{"formula": "lithium astatide", "sg": "P63mc, #186", "xc": "the relaxation of a second structure type (r²SCAN+rVV10)", "computed functional's gap in the rock-salt form [eV]": 3.55}